{"compound": "a-InGaZnO4 at a low density of 5.24 g/cm³", "system": "O atom (bonded to 1 In, 2 Ga and 1 Zn at 1.89 to 2.31 Å), quenched sample no. 5, free of defects", "method": "r2SCAN with semicore states", "remark": "such values missed their lab check; a learned potential made the glass", "¹⁷O NMR quadrupolar coupling parameter C_Q [MHz]": 2.73}